Simulation summary

InSc4N5 (I4/m), -0.75% biaxial strain in the (001) plane by optB88-vdW => direction-averaged hole mass m_h (harmonic mean) 0.453 m_0